r2SCAN predicts that Ge (Fd-3m) with B on 1.56% of the Ge sites (6.8×10²⁰ cm⁻³) (periodic array of neutral dopants, at the undoped r2SCAN lattice, no spin-orbit coupling, conduction band edge taken at L) (remark: not checked against measurements) has a Fermi level below the valence band edge (undoped host with as many holes in rigid bands) of 0.328 eV and a density of states at the Fermi level (undoped host with as many holes in rigid bands) of 3.4e+21 per eV per cm³.
r2SCAN with HSE06 band edges + a polaron self-interaction correction gives Zn(In) in ordered In0.125Al0.875N (space group Cm) (ordered phase of the alloy) (remark: such peaks were too low in GaN; this method missed its lab check on levels) an emission peak if radiative (electron capture at charge 0) of 2.79 eV.
rev-vdW-DF2 on r2SCAN+rVV10 geometries gives the reaction Si-Si + HCl → Si-Cl + H-Si of one molecule with one Si-Si bond in a-SiC:H with 42 at.% H (modeled as Si40C44H60) (one typical site, d(Si–Si) = 2.39 Å, attacked Si coordination 1 H + 2 C + 1 Si, leaving Si coordination 2 C + 2 Si, angles to the bond at the leaving atom 95°, 115°, 130°) (remark: the same calculation in r2SCAN+rVV10 missed its lab check on reaction energies; the glass is a bond-switching model) a reaction energy (from the free gas and the empty glass, negative if favourable) of 0.33 eV.
HSE06 ΔSCF on r2SCAN+rVV10 geometries gives a Cl atom (in Cl3HOTa; bonded to Ta; Cl-Ta 2.26 Å) of the adsorbed product of the step O-TaCl4* + H2O → O-TaCl3(OH)* + HCl (earlier: TaCl5 binds at O-H and loses Cl as HCl) on OH-terminated α-cristobalite SiO2(101) bearing 4.9 single Si–OH groups per square nanometer (adsorbed at an areal density of 0.61/nm²) (remark: not checked against measurements; the product may have lower forms) a core-level Cl 2p3/2 binding-energy shift (relative to Cl bonded to Ta in gaseous TaCl5, the mean over its unlike such atoms) of -0.44 eV.